Simulation summary

Task: estimate the HSE06+BSE result for Ti2GeO6 (space group P-31m, No. 162) (on the lattice of Ti2SnO6).
Answer: Eb^exc of the direct-exciton ground state 0.337 eV and refractive index n at 589 nm with electron-hole interaction 2.704